First-principles data

DFT (PBEsol) gives TiNiSi2 [P4/nmm] a V/N of 13.0 Å³/atom. r2SCAN+rVV10 predicts that a substitutional cadmium impurity at the magnesium site (Cd_Mg) in Mg2TiSn [P4/mmm] (1/16 substitution) has an average DOS within approximately ±0.4 eV of the Fermi level of 0.575 states/eV per atom. DFT (r2SCAN) predicts that Sr2NiO4 [I4/mmm] has an average DOS within approximately ±0.4 eV of the Fermi level of 0.774 states/eV per atom, a spin polarization ratio near the Fermi energy of -21.93 % and a maximum atom-resolved spin moment of 0.503 Bohr magnetons. DFT (r2SCAN) gives a film with its surfaces parallel to the (010) planes of indium bismuthide (InBi) (with a thickness of about 8 Å, orientation given in the ordered crystal's own axes) a calculated band gap of 0.00 eV. HSEsol+SOC predicts that Sc6AsP2Sb3 [C2/m] has an average DOS within approximately ±0.4 eV of the Fermi level of 0.151 states/eV per atom and a mixing enthalpy with respect to R-3m Sc2AsSb and R-3m Sc2PSb of 1.711 meV/atom. DFT (PBEsol) predicts that LaTaN2O [Pmc21] has a bulk modulus B0 of 185 GPa. HSE03 gives the (110) surface plane of Ag3SiTe4 [Pmn21] (d_slab = 11.3 Å) a calculated band gap of 0.00 eV. optPBE-vdW gives the neutral nitrogen self-interstitial (N_i) in Cr3NbTi2N6 [P3m1] (48-atom supercell, elemental reference states) (remark: doubtful: it includes the strain energy of another functional's geometry) a defect formation energy of 4.63 eV. EV93 predicts that a 2D form of tin selenide (SnSe) [P21/m] (layer number N = 1) (remark: doubtful: the cells may differ in a second way, such as a distortion that only some of them made, so their differences needn't come from the stated change) has a CBM effective mass of 0.13 mₑ. hybrid DFT (HSE06) gives the (11-20) surface plane of YAgAl [P-6m2] (d_slab = 11.4 Å) a calculated band gap of 0.00 eV. rev-vdW-DF2 gives La8P4Se2S [C2/m] (remark: doubtful: it includes the strain energy of another functional's geometry) a formation energy of -1.73 eV atom⁻¹. PBEsol+D3 predicts that In substituting for Pb in CaPbF6 [Fm-3m] (1 in 4) has a calculated largest gap near EF of 3.647 eV and a calculated energy separation between the highest filled and lowest empty states of 0.000 eV. PBEsol+DMFT gives the (110) surface plane of TiVO4 [Pmc21] (d_slab = 10.4 Å) a max. long-lived d moment (PM state) of 0.965 Bohr magnetons and a largest instantaneous d-electron local moment of 1.588 Bohr magnetons. DFT (r2SCAN) predicts that YAuSi [P-6m2] has an average DOS within approximately ±0.4 eV of the Fermi level of 0.500 states/eV per atom. PBEsol+D3 predicts that the (010) surface plane of MgHg2SeTe2 [Cm] (d_slab = 4.5 Å) (remark: doubtful: it includes the strain energy of another functional's geometry) has a surface energy γ of 0.38 J m-2. DFT (r2SCAN) predicts that a 2D form of ordered MoS0.5SeTe0.5 (remark: doubtful) has an ionization potential (IP) of 5.59 eV. HSE12 gives ordered Pt2Ge0.5Si0.5 [P4/mmm] an average DOS within approximately ±0.4 eV of the Fermi level of 0.205 states/eV per atom. PET-MAD-S 1.6 (machine-learned potential) gives Sc2RhZn [Fm-3m] a formation energy of -0.75 eV atom⁻¹. DFT (PBEsol) gives a substitutional hafnium impurity at the tantalum site (Hf_Ta) in Ta3Al2C [P4132] (1/12 substitution) a calculated energy separation between the highest filled and lowest empty states of 0.000 eV. DFT (PBEsol) predicts that the (100) surface plane of RbSrCl2Br [P4/mbm] (d_slab = 3.8 Å) has a surface energy γ of 0.26 J m-2. N12-SX gives a neutral aluminum antisite on the niobium site (Al_Nb) (5-fold site) in ScAlNb2O8 [Cm] (36-atom simulation cell) (remark: doubtful: a hybrid seldom loses a moment, so this one has probably kept a false state from its start) a calculated largest gap near EF of 2.256 eV, a calculated energy separation between the highest filled and lowest empty states of 1.940 eV, a cell spin magnetic moment of 0.000 Bohr magnetons and a maximum atom-resolved spin moment of 0.732 Bohr magnetons. vdW-DF-cx gives a neutral silicon vacancy (V_Si) (site 4 of 5) in ordered Si0.5Sn0.5 [Imm2] (30-atom simulation cell) a calculated energy separation between the highest filled and lowest empty states of 0.000 eV. optB88-vdW gives Ba2AlTe4 [P21/m] (remark: doubtful) an average DOS within approximately ±0.4 eV of the Fermi level of 0.051 states/eV per atom. DD-RSH-CAM gives ordered Ga0.25Al0.75BN2 [Cm] a calculated largest gap near EF of 6.273 eV and a calculated energy separation between the highest filled and lowest empty states of 6.273 eV.